First-principles data

| Compound | Space group | Theory | Formation enthalpy [eV atom⁻¹] |
|---|---|---|---|
| HfCoSn | P-62m | DFT (r2SCAN) | -0.4 |